DFT-r2SCAN run on Ca3FeN3 (P63/m) (remark: without LO-TO splitting) finished: highest phonon wavenumber at q = 0 (without LO–TO splitting) = 727 1/cm
DFT-r2SCAN run on TmRh₃C (Pm-3m, No. 221) (remark: without LO-TO splitting) finished: highest phonon wavenumber at q = 0 (without LO–TO splitting) = 345 1/cm
r²SCAN+rVV10 run on antiperovskite K₃AuO (remark: without LO-TO splitting) finished: highest phonon wavenumber at q = 0 (without LO–TO splitting) = 264 1/cm
DFT-r2SCAN run on YCo₂B₂ (I4/mmm, No. 139) (remark: without LO-TO splitting) finished: highest phonon wavenumber at q = 0 (without LO–TO splitting) = 606 1/cm
DFT-r2SCAN run on PrZnSbO (P4/nmm, No. 129) (remark: without LO-TO splitting) finished: highest phonon wavenumber at q = 0 (without LO–TO splitting) = 436 1/cm
r²SCAN+rVV10 run on Cs₃Y₂I₉ (P6₃/mmc, No. 194) (remark: has imaginary modes; without LO-TO splitting) finished: highest phonon wavenumber at q = 0 (without LO–TO splitting) = 201 1/cm
DFT-r2SCAN run on Zr₂TiAl (Fm-3m, No. 225) (remark: without LO-TO splitting) finished: highest phonon wavenumber at q = 0 (without LO–TO splitting) = 276 1/cm
DFT-r2SCAN run on Rb₂ScSi₄O₁₀F (I4/m, No. 87) (remark: without LO-TO splitting) finished: highest phonon wavenumber at q = 0 (without LO–TO splitting) = 1142 1/cm
r²SCAN+rVV10 run on LuBiCl₆ (C2, No. 5) (remark: without LO-TO splitting) finished: highest phonon wavenumber at q = 0 (without LO–TO splitting) = 264 1/cm
DFT-r2SCAN run on LaAgOSe (P4/nmm, No. 129) (remark: without LO-TO splitting) finished: highest phonon wavenumber at q = 0 (without LO–TO splitting) = 436 1/cm
r²SCAN+rVV10 run on HgCd2SeS2 (Cmc21) (remark: without LO-TO splitting) finished: highest phonon wavenumber at q = 0 (without LO–TO splitting) = 289 1/cm
r²SCAN+rVV10 run on chalcopyrite InAlAs2 (I-42d) (remark: without LO-TO splitting) finished: highest phonon wavenumber at q = 0 (without LO–TO splitting) = 359 1/cm
r²SCAN+U run on MnSO₃ (P2₁/c, No. 14) (remark: without LO-TO splitting) finished: highest phonon wavenumber at q = 0 (without LO–TO splitting) = 971 1/cm
DFT-r2SCAN run on Li₂PtGa (F-43m, No. 216) (remark: without LO-TO splitting) finished: highest phonon wavenumber at q = 0 (without LO–TO splitting) = 430 1/cm
DFT-r2SCAN run on ZrAsO4 (Cm) (remark: without LO-TO splitting) finished: highest phonon wavenumber at q = 0 (without LO–TO splitting) = 926 1/cm
DFT-r2SCAN run on CaMg₃SiN₄ (I4₁/a, No. 88) (remark: without LO-TO splitting) finished: highest phonon wavenumber at q = 0 (without LO–TO splitting) = 884 1/cm
r²SCAN+rVV10 run on BaPdS2 (Cmcm) (remark: without LO-TO splitting) finished: highest phonon wavenumber at q = 0 (without LO–TO splitting) = 341 1/cm
DFT-r2SCAN run on Sr₃ZnO₄ (Cmmm, No. 65) (remark: has imaginary modes; without LO-TO splitting) finished: highest phonon wavenumber at q = 0 (without LO–TO splitting) = 497 1/cm
r²SCAN+rVV10 run on Rb2AgCl3 (Pnma) (remark: without LO-TO splitting) finished: highest phonon wavenumber at q = 0 (without LO–TO splitting) = 214 1/cm
DFT-r2SCAN run on chalcopyrite BeGeP₂ (remark: without LO-TO splitting) finished: highest phonon wavenumber at q = 0 (without LO–TO splitting) = 601 1/cm
DFT-r2SCAN run on Y₆UO₁₂ (R-3, No. 148) (remark: without LO-TO splitting) finished: highest phonon wavenumber at q = 0 (without LO–TO splitting) = 729 1/cm
DFT-r2SCAN run on orthorhombic Ca₂Si (remark: without LO-TO splitting) finished: highest phonon wavenumber at q = 0 (without LO–TO splitting) = 270 1/cm
DFT-r2SCAN run on LiMoRuGa (F-43m, No. 216) (remark: without LO-TO splitting) finished: highest phonon wavenumber at q = 0 (without LO–TO splitting) = 452 1/cm
r²SCAN+U run on K₂Fe(SO₄)₂·2H₂O (P-1, No. 2) (remark: without LO-TO splitting) finished: highest phonon wavenumber at q = 0 (without LO–TO splitting) = 3629 1/cm